Computed values

formula  symmetry  system  method  work function Φ [eV]
LaRuGe3  I4mm  (100) surface, 6.6 Å film  SG4  3.90
hexagonal TaRuGe(11-20)  P-6m2  thickness t = 6.4 Å  r²SCAN+rVV10  4.63
TaRuAu  I4mm  (110) surface, 4.7 Å film  LAK  4.75
tetragonal MgTiAu4(110)  P4/mmm  thickness t = 7.2 Å  PBEsol  4.50
Cu5Zn2Al  -  (100) slab, t_film ≈ 7 Å, surface ∥ parent {110}_tet, Ga replacing the outermost Al  PBEsol  4.46
monoclinic Ca2Cu2Ga(100)  C2/c  thickness t = 13.7 Å  HSE06  2.48
CoPt4Cu5  P-1  (100) surface, 8.5 Å film  r2SCAN  4.93
orthorhombic MgPtPd4(100)  Cmmm  thickness t = 5.9 Å  HSE06  4.87
rhombohedral HfZrTi2N4(11-20)  R-3m  thickness t = 4.7 Å  r2SCAN  3.09
LaSc2In3  P4/mmm  (101) surface, 10.3 Å film  LDA  3.66
monoclinic Ti6C3O2(110)  C2/m  thickness t = 13.0 Å  TM  3.33
rhombohedral MgYPd4Sn2(11-20)  R-3m  thickness t = 11.5 Å  HSE06  3.81
B2 ScZn  Pm-3m  (110) surface, 11.7 Å film  PBEsol  3.91
RhAg2Zn5  I4/mmm  (100) surface, 9.8 Å film  N12  4.09
rhombohedral Ca4Pd2Au(0001)  R-3m  thickness t = 8.1 Å  HSE06  2.64
trigonal Ag4CuIn(11-20)  P3m1  thickness t = 8.8 Å  HSE12  4.00